Calculated properties

According to r2SCAN+rVV10, a wurtzite-phase ZnO (0001) layer between two grounded N-terminated MoN (0001) contacts (8 cation planes thick, NiAs-type MoN strained to fit the film, abrupt single-domain model, at the interface that the polarization points away from) (remark: not checked against measurements; an electrode reconstructed) has an interfacial separation (outermost film cations to first electrode plane) of 2.22 Å, an interface-plane rumpling on the electrode side of 0.08 Å, a σ_Bader (electrode half next to the interface) of -1.14 e/nm², a mean Bader charge q_Bader of the film's outermost O of -1.05 e and a maximum height of the film's O atoms above its outermost cation plane of 0.79 Å.
At the r2SCAN+rVV10 level, a short-circuited CoSi2(001)/Hf0.5Zr0.5O2(001)/CoSi2(001) capacitor with a ferroelectric Pca2_1 film and Si-terminated electrodes (8 cation planes thick, ordered alloy, fluorite-type CoSi2 strained to fit the film, abrupt single-domain model, polarization counted from cubic fluorite, with 1/2 N added for each outermost cation at its top interface, polarized toward the top interface, at the interface that the polarization points toward) (remark: not checked against measurements; the electrode is strained by up to 5.1%; the film reconstructed here) shows an interfacial separation (outermost film cations to first electrode plane) of 2.73 Å, an interface-plane rumpling on the electrode side of 0.23 Å, a σ_Bader (electrode half next to the interface) of 7.44 e/nm², a mean Bader charge q_Bader of the film's outermost N of -1.86 e, a mean Bader charge q_Bader of the film's outermost O of -1.48 e and a maximum height of the film's N atoms above its outermost cation plane of 0.83 Å.
At the r2SCAN+rVV10 level, the W(110)/wz-Al0.67Sc0.33N(0001)/W(110) heterostructure under short-circuit conditions (8 cation planes thick, ordered alloy with zigzag chains of the rarer cation, bcc W strained to fit the film, abrupt single-domain model, with 1 N added for each outermost cation at its top interface, polarized toward the top interface, at the interface that the polarization points away from) (remark: not checked against measurements) shows an interfacial separation (outermost film cations to first electrode plane) of 2.58 Å, an interface-plane rumpling on the electrode side of 0.25 Å, a σ_Bader (electrode half next to the interface) of 3.40 e/nm², a mean Bader charge q_Bader of the film's outermost N of -2.00 e and a maximum height of the film's N atoms above its outermost cation plane of 0.91 Å.
According to r2SCAN+rVV10, a short-circuited TiN(111)/Al0.67Sc0.33N(0001)/TiN(111) capacitor with a wurtzite film and Ti-terminated electrodes (8 cation planes thick, ordered alloy with zigzag chains of the rarer cation, rock-salt TiN strained to fit the film, abrupt single-domain model, with Al in place of all the outermost cations at its top interface, polarized away from the top interface, at the interface that the polarization points toward) (remark: not checked against measurements; the electrode is strained by up to 5.6%) has an interfacial separation (outermost film cations to first electrode plane) of 2.61 Å, an interface-plane rumpling on the electrode side of 0.21 Å, a σ_Bader (electrode half next to the interface) of -0.07 e/nm², a mean Bader charge q_Bader of the film's outermost N of -2.23 e and a maximum height of the film's N atoms above its outermost cation plane of -0.52 Å.
At the r2SCAN+rVV10 level, a shorted capacitor of tetragonal (P4mm) BaTiO3 (001) on SrO-ended SrRuO3(001) and under SrO-ended SrVO3(001) (17 cation planes thick, ending in TiO2, cubic perovskite SrRuO3 and cubic perovskite SrVO3 strained to fit the film, abrupt single-domain model, polarized away from the top interface, reached by spontaneous reversal from the opposite polarity, at the interface that the polarization points away from) (remark: not checked against measurements) shows an interfacial separation (outermost film cations to first electrode plane) of 2.00 Å, an interface-plane rumpling on the electrode side of 0.11 Å, a σ_Bader (electrode half next to the interface) of 1.81 e/nm², a mean Bader charge q_Bader of the film's outermost O of -1.31 e and a maximum height of the film's O atoms above its outermost cation plane of 0.14 Å.
At the r2SCAN+rVV10 level, a shorted Ru(0001)/t-HfO2(100) (P42/nmc)/Ru(0001) capacitor (8 cation planes thick, clamped to the polar phase's lattice, pseudocubic indices, fourfold axis in the plane along the polar phase's long axis, hcp Ru strained to fit the film, abrupt single-domain model, at the narrower of its two interfaces) (remark: not checked against measurements; the electrode is strained by up to 6.4%; the film's middle turned polar; the film reconstructed here) shows an interfacial separation (outermost film cations to first electrode plane) of 2.60 Å, an interface-plane rumpling on the electrode side of 0.26 Å, a σ_Bader (electrode half next to the interface) of -0.97 e/nm², a mean Bader charge q_Bader of the film's outermost O of -1.22 e and a maximum height of the film's O atoms above its outermost cation plane of 0.97 Å.
At the r2SCAN+rVV10 level, a shorted capacitor of polar (Pca21) ZrO2 (001) on Ti-ended TiN(111) and under Mo(110) (8 cation planes thick, rock-salt TiN and bcc Mo strained to fit the film, abrupt single-domain model, polarization counted from cubic fluorite, polarized away from the top interface, at the interface that the polarization points away from) (remark: not checked against measurements) shows an interfacial separation (outermost film cations to first electrode plane) of 2.75 Å, an interface-plane rumpling on the electrode side of 0.30 Å, a σ_Bader (electrode half next to the interface) of 2.81 e/nm², a mean Bader charge q_Bader of the film's outermost O of -1.25 e and a maximum height of the film's O atoms above its outermost cation plane of 1.46 Å.
According to r2SCAN+rVV10, a shorted capacitor of wurtzite Al0.67Sc0.33N (0001) between Mo(110) electrodes (8 cation planes thick, ordered alloy with zigzag chains of the rarer cation, bcc Mo strained to fit the film, abrupt single-domain model, with Nb in place of the metal of the electrode's first plane at its top interface, polarized away from the top interface, at the interface that the polarization points away from) (remark: not checked against measurements) has an interfacial separation (outermost film cations to first electrode plane) of 2.61 Å, an interface-plane rumpling on the electrode side of 0.43 Å, a σ_Bader (electrode half next to the interface) of 4.71 e/nm², a mean Bader charge q_Bader of the film's outermost N of -2.11 e and a maximum height of the film's N atoms above its outermost cation plane of 0.85 Å.
According to r2SCAN+rVV10, the short-circuited Ru(0001)/Pca2_1-Hf0.5Zr0.5O2(111)/Ru(0001) heterostructure (6 cation planes thick, ordered alloy, hcp Ru strained to fit the film, abrupt single-domain model, polarization counted from cubic fluorite, with Sc in place of all the outermost cations and 1/2 O removed for each outermost cation at its top interface, polarized toward the top interface, at the interface that the polarization points away from) (remark: not checked against measurements) has an interfacial separation (outermost film cations to first electrode plane) of 2.89 Å, an interface-plane rumpling on the electrode side of 0.15 Å, a σ_Bader (electrode half next to the interface) of 1.35 e/nm², a mean Bader charge q_Bader of the film's outermost O of -1.24 e and a maximum height of the film's O atoms above its outermost cation plane of 0.98 Å.
According to r2SCAN+rVV10, a shorted KNbO3-based FeCAP (P4mm phase, (001) orientation) with Pt(001) electrodes (16 cation planes thick, ending in NbO2 below and KO above, fcc Pt strained to fit the film, abrupt single-domain model, polarized toward the top interface, at the interface that the polarization points away from) (remark: not checked against measurements) has an interfacial separation (outermost film cations to first electrode plane) of 2.21 Å, an interface-plane rumpling on the electrode side of 0.00 Å, a σ_Bader (electrode half next to the interface) of -0.45 e/nm², a mean Bader charge q_Bader of the film's outermost O of -1.14 e and a maximum height of the film's O atoms above its outermost cation plane of 0.03 Å.
According to r2SCAN+rVV10, a shorted PbTiO3-based FeCAP (P4mm phase, (001) orientation) with Au(001) electrodes (17 cation planes, TiO2 termination, gold (fcc) strained to fit the film, abrupt single-domain model, at the interface P is directed toward) (remark: not checked against measurements; the electrode is strained by up to 5.7%) has an interfacial separation (outermost film cations to first electrode plane) of 2.42 Å, an interface-plane rumpling on the electrode side of 0.00 Å, a σ_Bader (electrode half next to the interface) of -1.81 e/nm², a mean Bader charge q_Bader of the film's outermost O of -1.20 e and a maximum height of the film's O atoms above its outermost cation plane of -0.34 Å.
According to r2SCAN+rVV10, a shorted FeCAP made of (001)-oriented Pca21 Hf0.5Zr0.5O2 and (100)-oriented, oxygen-terminated IrO2 electrodes (8 cation planes thick, ordered alloy, rutile IrO2 strained to fit the film, abrupt single-domain model, polarization counted from cubic fluorite, with 1 O removed for each outermost cation at its top interface, polarized away from the top interface, at the interface that the polarization points toward) (remark: not checked against measurements; an electrode reconstructed; the film reconstructed here) has an interfacial separation (outermost film cations to first electrode plane) of 1.49 Å, an interface-plane rumpling on the electrode side of 0.51 Å, a σ_Bader (electrode half next to the interface) of -2.45 e/nm², a mean Bader charge q_Bader of the film's outermost O of -1.15 e and a maximum height of the film's O atoms above its outermost cation plane of 1.22 Å.